harmonic transition-state theory on RPBE//rev-vdW-DF2 run on the reaction CO* → C* + O* on Rh(211) finished: log10 of the forward rate coefficient in s⁻¹ at 200 °C = -9.8, log10 of the forward rate coefficient in s⁻¹ at 300 °C = -6.0, log10 of the forward rate coefficient in s⁻¹ at 400 °C = -3.4, log10 of the reverse rate coefficient in s⁻¹ per surface site at 300 °C, for unit coverages of the reacting species = 1.0, log10 of the reactive sticking coefficient at 300 °C = -6.9
harmonic transition-state theory on r2SCAN+rVV10//rev-vdW-DF2 run on reaction Ta((CH3)3CN)(N(CH3)2)2* → Ta(N(CH3)2)2* + (CH3)3CN* on N-terminated ε-TaN(10-11) (remark: the same calculation in rev-vdW-DF2 missed its lab check on barriers; the saddle has no imaginary mode on a rigid slab) finished: log10 of the forward rate coefficient in s⁻¹ at 200 °C = 0.7, log10 of the forward rate coefficient in s⁻¹ at 300 °C = 2.8, log10 of the forward rate coefficient in s⁻¹ at 400 °C = 4.2, log10 of the reverse rate coefficient in s⁻¹ per surface site at 300 °C, for unit coverages of the reacting species = 2.3
harmonic transition-state theory on r2SCAN+rVV10//rev-vdW-DF2 run on Ir(CH3C(O)CC(CH3)O)(CO)2(ads) → Ir(CO)2(ads) + CH3C(O)CC(CH3)O(ads) on Ir(111) (remark: the same calculation in rev-vdW-DF2 missed its lab check on barriers) finished: log10 of the forward rate coefficient in s⁻¹ at 200 °C = 8.4, log10 of the forward rate coefficient in s⁻¹ at 300 °C = 9.3, log10 of the forward rate coefficient in s⁻¹ at 400 °C = 10.0, log10 of the reverse rate coefficient in s⁻¹ per surface site at 300 °C, for unit coverages of the reacting species = 9.3
harmonic transition-state theory on optB88-vdW//rev-vdW-DF2 run on the reaction CHNH* → CH* + NH* on Ru(10-11) (remark: the same calculation in rev-vdW-DF2 missed its lab check on barriers) finished: log10 of the forward rate coefficient in s⁻¹ at 200 °C = 2.0, log10 of the forward rate coefficient in s⁻¹ at 300 °C = 4.0, log10 of the forward rate coefficient in s⁻¹ at 400 °C = 5.4, log10 of the reverse rate coefficient in s⁻¹ per surface site at 300 °C, for unit coverages of the reacting species = -6.0